formula  system  method  remark  net Bader charge of the palladium atom in the ground state [e]  Bader charge on core-ionised Pd, counting the hole's positive charge [e]
adsorbate-free Pd(111)  surface Pd atom (bonded to 9 Pd, and to W of the adsorbate; 0.1 Å below the adsorbate-free surface's top heavy atom) beside reacted W(CO)6 (split into C5O5W (on Pd) and CO (on Pd)), coverage = 0.95/nm2  r2SCAN on r2SCAN+rVV10 geometries  other products may be lower  -0.12  0.07